Computed values

Compound & Space group & System & Functional & Remark & Result \\
\hline
H2_ad on the Al3Sc(111) facet terminated by both Al and Sc and already bearing N(CH3)2 at a surface density of 4.3 nm⁻² & - & 1.16 nm² surface supercell & optB88-vdW//rev-vdW-DF2 & the same calculation in rev-vdW-DF2 missed its lab check on clean surfaces & surface binding energy of the adsorbate, E_b (negative if bound) -0.32 eV \\
amorphous Ga-Zn oxide (Ga:Zn = 1:1) & - & O atom (neighbours Ga at 1.85 Å (which has 4 O), Ga at 2.00 Å (6 O), Zn at 2.04 Å (4 O), Zn at 2.18 Å (3 O); 2.87 Å from the defect) at an O vacancy (charge 0; the missing O was bonded to 1 Ga and 2 Zn; nearest metals Zn at 1.4 Å, Ga at 1.7 Å, Zn at 1.9 Å, Ga at 3.1 Å and Ga at 3.4 Å), 1 eV broadening, energy scale calibrated to ZnO's measured peak & LAK with a full core hole on r2SCAN geometries & such values missed their lab check; a learned potential made the glass & O K-edge onset energy (σ = 0.25 Mb) 532.56 eV; spectral centroid E_c of the oxygen K-edge absorption in the range 528 to 548 eV 538.51 eV; O K-edge XAS peak position (1st of 2 peaks) 535.2 eV; energy position of oxygen K-edge XANES peak 2 of 2 540.2 eV \\
fluorinated α-Al2O3(0001) with 10.2 F/nm² & - & reaction Al(SCH3)2* + F* + CH3SH(g) → Al(SCH3)3* + HF(g) at a top Al atom (originally bonded to 3 F and 3 O), with surface reconstruction, 1.37 nm² surface cell & HSE06-D3(BJ)//r2SCAN+rVV10 & not checked against measurements; a state may be metastable; the surface has many rebuilt forms, and lower ones may exist & ΔE_uptake of the ligand 0.40 eV \\
aqueous-phase hydrolysis of the Al-P linkage by water in the Al(OH)2(H2O)-PH2 cluster representing AlP & - & hydrolysis in pure water, 3 additional explicit water molecules & r2SCAN-D4/SMD//B3LYP-D4 & this method missed its lab check; the change with temperature is unreliable; the metal has fewer neighbors than in many solids, so may react far more easily than its film; the metal may hold too few waters; ωB97M-V's barriers on metals are below measured ones & log10 k (Eyring, per bond, k in s⁻¹, 80 °C, pure water) 5.8; log10 k (Eyring, per bond, k in s⁻¹, 160 °C, pure water) 7.0 \\
reactant complex of the gas-phase protolysis Sc(acac)3 + HI → Sc(acac)2I + Hacac & - & singlet; Hacac: acetylacetone (enol), acac: acetylacetonate & ωB97X-D3(BJ) & - & hydrogen–oxygen distance for the bond that the reaction forms 1.09 angstrom; H-O MBO (bond formed on reaction) 0.62 \\
Hf on Al's site near the interface of amorphous HfO2 on amorphous Al2O3 & - & 1.1 Å into the amorphous Al2O3 from interface 1, at a site bonded to 5 O & TASK & one site in one model; not converged with the cell's size; the same calculation in HSE06 missed its lab check & effective electron correlation energy, U_eff, of the defect in charge state 0 -1.10 eV \\
W2N & I41/amd & Si migration by the interstitial mechanism & HSE06 on r2SCAN geometries & not checked against measurements; the host's order may not be its lowest; a lower, disordered structure isn't counted; a hybrid on so coarse a k-mesh is unreliable in a metal & E_m in the (001) plane 1.74 eV \\
reaction Ni(CH3CH(CH2)CH3)Cl* → Ni(CH3C(CH2)CH3)Cl* + H* on Al-terminated NiAl(100) & - & - & rev-vdW-DF2 & this method puts whole depositions too far uphill; a bond is so stretched that an adsorbate may be little more than its pieces & Δ_rE for separately adsorbed species -0.30 eV \\
WSSe/WSSe bilayer (AbA BcB, bottom layer S-W-Se, top layer Se-W-S, both read upward) & - & P_⊥ = 4 GPa, sites bottom → top, anions uppercase & DFT (LDA) & not checked against measurements & calculated E_g 1.21 eV \\
SiN:H (Si-rich, amorphous, H content 13 at.%, model Si52N56H16) & - & one NH3 molecule & PBE0-D3(BJ) on r2SCAN+rVV10 geometries & not checked against measurements; the glass is a bond-switching model; for the intact gas, which may also react with the glass & binding energy at the deepest site in the host (free gas as zero, negative if bound, median across 5 cells) -0.65 eV \\
ZrN & Fm-3m & in tension along [111], other stresses relaxed & DFT-r2SCAN & past the first instability in r2SCAN & [1-10] lateral strain at a longitudinal tensile strain of 50% -5.1 % \\
a-InGaZnO4 model prepared by cooling at 3 K/ps & - & O atom (neighbours Ga at 1.91 Å (which has 5 O), In at 2.07 Å (5 O), In at 2.12 Å (5 O); 2.42 Å from the defect) at an O vacancy (charge +2; the missing O was bonded to 3 In and 1 Zn; nearest metals In at 2.2 Å, In at 2.3 Å, In at 2.6 Å, Zn at 2.7 Å and Ga at 3.1 Å), 1 eV broadening applied, energy calibrant: measured ZnO peak & r2SCAN with half a core hole & not checked against measurements; a learned potential made the glass & maximum cross-section σ_max of the 1st of 5 O K-edge absorption peaks 0.69 Mb; O K-edge absorption cross section at the 2nd of 5 peaks 0.84 Mb; O K-edge XAS peak height (absolute cross section, 3rd of 5 peaks) 0.90 Mb; O K-edge NEXAFS peak height (absolute cross section, 4th of 5 peaks) 0.91 Mb; O K-edge NEXAFS peak height (absolute cross section, 5th of 5 peaks) 0.45 Mb \\
SiH2Cl2* → SiH2Cl* + Cl* step on a NiSi(111) slab with Ni/Si termination and 1.9 Me-amd per nm² already adsorbed & - & 1.54 nm² cell, Me-amd: N,N'-dimethylacetamidinate & rev-vdW-DF2 & the search may have missed a lower arrangement of the layer; getting through the layer probably has a higher barrier; an earlier saddle may be higher & Si-Cl bond length in the transition state (breaking bond) 3.40 angstrom; imaginary frequency of the transition state (magnitude, rigid slab) 74 cm^-1; Bader charge on the adsorbate in the transition state (net) -0.92 e; change in forward activation energy on including zero-point energy -0.02 eV \\
amorphous In-Zn-O with In:Zn = 1:3 & - & O atom (bonded to 2 In and 2 Zn; to 1 In and 2 Zn without the defect; 3.82 Å from the defect) at an O vacancy holding one H (charge -1; as H on metal; the missing O was bonded to 3 In and 1 Zn; nearest metals Zn at 1.8 Å, In at 1.9 Å, Zn at 2.0 Å, In at 2.8 Å and In at 3.7 Å) & LAK on r2SCAN geometries & such values missed their lab check; a learned potential made the glass; it may ionize in a larger cell; metals trap two of the electrons, and in HSE06 such forms are almost never as stable as charge +1; includes a lasting rearrangement of the glass & ¹⁷O C_Q 1.63 MHz \\
polar orthorhombic HfO2 & No. 29 & defect pair of Al substituting for Hf and N substituting for O (Al_Hf–N_O), charge +3, spin 1/2, on the O site with 3 Hf at a mean 2.10 Å, about C1 symmetry, nucleus: N with 2 O at 1.32 to 1.35 Å and 1 Al at 1.95 Å, part of the defect and with the most spin & DD-PBE0 on HSE06 geometries & the electron may be partly the host's own & isotropic part of the nitrogen-14 hyperfine tensor 41.3 MHz; axial part b of the ¹⁴N hyperfine interaction (A∥ = a_iso + 2b) 35.0 MHz; ¹⁴N NQCC 4.81 MHz; net unpaired spin inside the atomic Voronoi polyhedron 0.575 electrons \\
Co(0001) (clean surface) & - & surface Co atom (bonded to 9 Co, and to Cl of the adsorbate; level with the adsorbate-free surface's top heavy atom; one of 8 alike) beside reacted WCl6 (split into Cl4W (on Co) and 2 × Cl (on Co)), surface coverage 1.19 nm⁻² & r2SCAN ΔSCF on r2SCAN+rVV10 geometries & its lab check passed, but had no case like this; other products may be lower; about the mean of a spin-split line & XPS chemical shift of Co 2p3/2 from the substrate component -0.19 eV; Co 2p3/2 core-level shift excluding final-state screening, relative to the same line of the substrate -0.13 eV; final-state (screening) contribution to the Co 2p3/2 binding energy shift from the substrate line -0.06 eV \\
Ta2N & No. 162 & interstitial Fe (Fe_i) & RPBE on r2SCAN geometries & not checked against measurements & dissolution energy of Fe, referenced to bulk Fe 4.31 eV \\
monoclinic ZrO2 & - & interstitial C (C_i), N↑ − N↓ equivalent to 0 μB at q = +2 and 1 μB at q = +1 & DD-r2SCAN & one charge is never the lowest (negative U); the host also self-traps holes; such values missed their lab check & classical (Franck-Condon) emission energy for radiative hole capture at charge +1 2.31 eV; vertical optical transition energy for hole ionization at q = +2 5.31 eV \\
non-crystalline In–Ga–Zn oxide with [In]:[Ga]:[Zn] = 5:1:6 & - & O atom (bonded to 3 In; 2.92 Å from the defect) at an O vacancy (charge +2; the missing O was bonded to 3 In and 1 Ga; nearest metals In at 2.4 Å, In at 2.5 Å, Ga at 2.6 Å, In at 2.8 Å and Zn at 3.4 Å) & DFT-r2SCAN & not checked against measurements; a learned potential made the glass; without the cell's charged background, about 0.2 eV higher per unit of positive charge; with the core hole its sign may differ & O 1s BE shift (initial state only) vs. mean O BE of the defect-free film -0.36 eV; initial-state contribution to the O 1s binding energy shift, referenced to the same atom with no defect present 0.29 eV \\
vacuum-separated Hf0.5Zr0.5O2 (211) slab containing 5 cation planes and constructed from the antipolar orthorhombic structure (space group Pbca) & - & uncapped, strained -1.5% along both in-plane axes, Hf and Zr each occupying every other cation plane, face indexed on a 10.0 × 5.2 × 5.1 Å lattice & one-shot HSE06 on r2SCAN+rVV10 orbitals and geometries & this method missed its lab check; the k-mesh can miss a band edge & bulk-based ionization potential (IP) of the surface with higher E_vac 8.41 eV; depth of the bulk valence band maximum below the lower of the two surface vacuum levels 8.35 eV \\
hydroxylated hexagonal La2O3(0001) with a surface OH concentration of 10.0 × 10¹⁴ cm⁻² & - & Cl atom (in Cl5Si2; bonded to Si) of the adsorbed product of the step O-H* + Si2Cl6 → O-Si(SiCl3)Cl2* + HCl (SiCl3 = trichlorosilyl), surface coverage 0.83 nm⁻² & HSE06 ΔSCF on r2SCAN+rVV10 geometries & not checked against measurements; one of several forms of this termination; the surface is metastable, as it has a lower form; the product may have lower forms; a little less sure, as it converged slowly & ΔBE(Cl 2p3/2) vs. Cl bonded to Si in Si2Cl6(g) -4.59 eV \\
a single Fe adatom on diamond(111), with one H on each top C atom & - & - & DFT-PBEsol & the same calculation in r2SCAN+rVV10 missed its lab check on barriers & activation energy for adatom hopping along the easiest direction 0.012 eV \\
SnF4(001) surface & - & reaction Sn(SCH3)3* + F* + CH3SH(g) → Sn(SCH3)4* + HF(g) at a top Sn atom (originally bonded to 6 F), surface unit cell of 1.65 nm² & rev-vdW-DF2//r2SCAN+rVV10 & not checked against measurements; a state may be metastable & ΔE_uptake of the ligand -0.25 eV \\
short-circuited Mo(110)/Hf0.5Zr0.5O2(001)/Mo(110) capacitor with a polar Pca2_1 film & - & 8 cation planes thick, ordered alloy, bcc Mo strained to fit the film, abrupt single-domain model, polarization counted from cubic fluorite, polarized from bottom to top, with one added H atom in the top electrode, one per 79 Å², neutral cell & PBEsol on r2SCAN+rVV10 geometries & not checked against measurements & defect formation energy of the additional H, from H2 at 0 K, without corrections 0.18 eV \\
amorphous In-Ga-Zn oxide (In:Ga:Zn = 1:3:2) & - & O atom (bonded to 1 In, 1 Ga and 2 Zn; 2.63 Å from the defect) at interstitial H (charge -1; as H on metal; nearest metals Ga at 1.8 Å, In at 2.1 Å, Ga at 2.5 Å, Zn at 2.6 Å and Ga at 2.6 Å) & DFT-r2SCAN & not checked against measurements; a learned potential made the glass; usually not the lowest form at this charge; without the cell's charged background, about 0.2 eV higher per unit of positive charge; with the core hole its sign may differ & O 1s BE shift (initial state only) vs. mean O BE of the defect-free film -0.37 eV; initial-state contribution to the O 1s binding energy shift, referenced to the same atom with no defect present -0.33 eV \\
wurtzite AlN & P63mc & Tc on Al's site, charge +2, spin 1, about C3v symmetry, nucleus: N with 4 Al at 1.87 to 1.90 Å, 3.7 Å from the atom with the most spin, mean of 6 alike & PBEsol on HSE06 geometries & - & isotropic part of the nitrogen-14 hyperfine tensor 0.51 MHz; axial part b of the ¹⁴N hyperfine interaction (A∥ = a_iso + 2b) 0.16 MHz; ¹⁴N NQCC 0.05 MHz; net unpaired spin inside the atomic Voronoi polyhedron 0.006 electrons \\
Au & No. 225 & interstitial N atom at a coherent twin interface on the (111) plane & r2SCAN (VASP) & - & QTAIM charge of N at the energetically most favorable site in the fault -0.7 e; d_min(N–Au) at the minimum-energy site in the fault 2.075 angstrom; Bader charge of N far from the fault -0.7 e; shortest nearest-neighbour distance d(N–Au) at a site remote from the fault 2.072 angstrom; relaxation volume far from the fault 13.8 Å^3 \\
an O vacancy near the interface of SiO2 on Ge(001) & - & 0.5 Å into the amorphous SiO2 from interface 1, total charge 0, reaction: Si-Ge + H2O → Si-OH + H-Ge & HSE06 + transition-state theory with a kT/h prefactor & one path at one site in one model; may include a change elsewhere in the stack; more than one step, with one saddle converged; not checked against measurements & common logarithm of the forward rate coefficient in s⁻¹, with zero-point correction, at 125 °C -0.1; common logarithm of the forward rate coefficient in s⁻¹, with zero-point correction, at 400 °C 5.5; log10(k_rev/s⁻¹) with zero-point energy correction at 125 °C -4.9; log10(k_rev/s⁻¹) with zero-point energy correction at 400 °C 2.6 \\
diffusion of the pair of substitutional Si and a vacancy on Al sites in bulk θ-CuAl2 & - & - & RPBE & the same calculation in r2SCAN missed its lab check & migration energy 0.70 eV \\
SiClCH3 adsorbed on Mo/Si-terminated tetragonal MoSi2(110) & - & - & rev-vdW-DF2 & this method missed its lab check & formation energy relative to CH4(g), SiH4(g), HCl(g) and H2(g) -1.71 eV \\
Os & No. 194 & C bound to a monovacancy, C coordinated by 5 Os & DFT-r2SCAN & - & d_min(C-Os) 2.00 angstrom; off-center displacement of C from the vacancy at the nearest ideal Os site 1.57 angstrom \\
the aqueous cleavage of the Si-N bond of SiF3-NHSi(NH2)3 (a cluster model of silicon nitride) by HF2⁻ & - & 3 further explicit waters, etchant at 1 mol/L, an alternative to the lowest path found, associative path & ωB97M-V/C-PCM//B3LYP-D4 & this method missed its lab check; ωB97M-V's Si-N barriers are far below those from measured etch rates & Gibbs free energy barrier at 25 °C (largest rise from the reactants or any preceding minimum) 65.4 kJ mol⁻¹ \\